DFT results

Formula  System  Theory  Computed smallest direct gap [eV]
platinum disulfide  2D form, parallel-stacked bilayer, S on top of Pt  PBE+D3(BJ)  1.463
In2SeS  sheet, two layers, turned 180°, Se over S  HSE06@PBE  2.070
InGaSe2  sheet  HSEsol  2.502
hafnium disulfide  2D form, 180°-twisted bilayer, S-on-S stacking  HSE06@PBE  2.911